Computed values

Task: estimate the HSE06 result for IrPtSi₂ (#26).
Answer: calculated energy gap 0.0 eV

Q: What does BEEF-vdW give for cubic Ag₃PO₄?
A: The optical transition energy (median) is 7.045 eV.